Simulation summary

[r²SCAN] Li2Mn4N3 [P21/c]: shear modulus = 69 GPa, Young's modulus (Y) = 168 GPa
[r2SCAN+rVV10] Sb3 Se4 (10-2) [C2/m]: surface formation energy = 0.21 J/m^2
[r²SCAN] Be1 Hg2 Te3 [Imm2]: bulk modulus B0 = 45 GPa
[r2SCAN+rVV10] LiIn [Fd-3m]: bulk modulus B0 = 41 GPa; vs expt.: bulk modulus 47 GPa
[r²SCAN] Sn5S6 [P-1]: E_form = -0.44 eV atom⁻¹
[HSE06] Ti4O7 [P-1]: total magnetic moment per atom = 0.00 μB per atom
[r²SCAN] Li2 Nb1 O3 [Immm]: ρ_calc = 4.68 g/cm3, E_compound − E_competing phases = 82 meV atom⁻¹, D(EF) = 0.22 per eV per atom
[r2SCAN+rVV10] K2 Te3 [Pnma]: E_form = -0.86 eV atom⁻¹